Y-substituted GaN in the layered hexagonal phase, kept flat, with Y at 33.3% cation-site occupancy, epitaxially strained to the (0001) plane of the wurtzite phase at +3% biaxial strain, single Ga32Y16N48 SQS
functional: HSE06 on r2SCAN+rVV10 geometries
remark: not checked against measurements
VBM relative to the wurtzite film's VBM (anion-aligned): 0.45 eV
conduction-band edge referenced to that of the wurtzite film, with anion-site alignment: 0.12 eV